At the r2SCAN level, an Al substitutional on Ge (next to 8 Pd and 1 Zr) in orthorhombic Ge2 Pd3 Zr1 in Pmc2_1, No. 26 (1 in 8) shows a ΔE_sub of -0.62 eV.